tetragonal La₃CuN₃ (lanthanum copper nitride) (P4/mmm); r²SCAN+rVV10, with independent particles; film extinction coefficient at 193 nm 1.43; 193 nm refractive index (RI) of the film 2.05
Cd5TeS4 (I-4m2); strained cells' stresses (r²SCAN+rVV10); input longitudinal modulus for the AMSET calculation 78 GPa
orthorhombic Y₂ZrO₅ (yttrium zirconium oxide) (Pnma); r²SCAN; κ_lat along the a axis at 300 K from the phonon Boltzmann equation in r2SCAN 5.85 W m-1 K-1; phonon thermal conductivity along b at 300 K from r²SCAN Boltzmann transport calculations 7.64 W m-1 K-1; phonon thermal conductivity along the c axis at 300 K from r2SCAN Boltzmann transport calculations 6.79 W m-1 K-1; Λ at κ_cum/κL = 0.5 (r2SCAN phonon BTE, 300 K) 37.0 nm; isotropic average of the lattice thermal conductivity tensor at 300 K without isotopic disorder (phonon Boltzmann equation, r2SCAN meta-GGA) 6.79 W m-1 K-1; four-phonon contribution to the total scattering rate of heat-carrying phonons at 300 K (BTE, r2SCAN) 4.0 %
Ca3WO6 (P21/c); r²SCAN+rVV10; mass per unit volume 5.23 g/cm^3; energy above the convex hull of competing phases -54 meV/atom; cohesive energy per atom 6.31 eV atom⁻¹
orthorhombic intermetallic Mg₅In₃ (Fmmm), (012) face; r²SCAN+rVV10; vacuum work function 3.78 eV
Ta4NiAl (P4/mcc); r²SCAN; mass per unit volume 13.70 g/cm^3; energy above the convex hull of competing phases 46 meV/atom; cohesive energy per atom 6.91 eV atom⁻¹; density of states at the Fermi level 0.70 per eV per atom
triclinic Tl₃GeTe₃ (P1̄); G0W0 with the Wannier-Mott model (from r²SCAN); energy of the lowest-lying direct excitonic state at the G₀W₀+BSE level 1.44 eV
tetragonal intermetallic Ta₈W (I4/mmm), (110) face; r²SCAN+rVV10; vacuum work function 4.94 eV